DFT results

Q: What does r2SCAN molecular dynamics give for one impact of a neutral 5 eV H atom on (100)-oriented Si slab with a 2×1 reconstruction and every dimer atom singly terminated by Br (incident along the normal, aimed at a point 0.1 Å from the highest Si atom, on a line that passes 0.77 Å from Br 2.1 Å above the top and 0.10 Å from Si at the top, slab at 0 K) (remark: one trajectory, not a mean)?
A: The greatest depth of the H (below the host's highest atom, negative above it) is 3.38 Å, the closest approach of the projectile to any Br atom is 1.05 Å and the closest approach of the projectile to any Si atom is 1.12 Å.